Simulation summary

Mn8Bi3LaO20 (space group Pm) was studied in r2SCAN+U shifted to the HSE06 gap, where its zero-frequency electronic refractive index equals 2.45, its high-frequency dielectric constant ε∞ equals 6.01, its n at 589 nm equals 2.62, its Δn (long-wavelength limit) equals 0.157, its birefringence Δn at 589 nm equals 0.185 and its energy at which direct absorption first reaches 1 per micrometre equals 2.61 eV. Within r2SCAN+rVV10 shifted to the HSE06 gap, Os2NBr8 (space group P-1) is found to have a zero-frequency electronic refractive index of 3.58, a high-frequency dielectric constant ε∞ of 12.8, a n at 589 nm of 1.73, a Δn (long-wavelength limit) of 0.775, a birefringence Δn at 589 nm of 1.178 and an energy at which direct absorption first reaches 1 per micrometre of 0.79 eV. HfLiNaCl6 (space group P-31c) was studied in r2SCAN+rVV10 shifted to the HSE06 gap, where its zero-frequency electronic refractive index equals 1.78, its high-frequency dielectric constant ε∞ equals 3.17, its n at 589 nm equals 1.81, its Δn (long-wavelength limit) equals 0.007, its birefringence Δn at 589 nm equals 0.007 and its Vd equals 33. Within r2SCAN+rVV10 shifted to the HSE06 gap, SnY2Rb2S6 (space group C2/m) is found to have a zero-frequency electronic refractive index of 2.20, a high-frequency dielectric constant ε∞ of 4.84, a n at 589 nm of 2.35, a Δn (long-wavelength limit) of 0.155, a birefringence Δn at 589 nm of 0.245 and an energy at which direct absorption first reaches 1 per micrometre of 2.72 eV.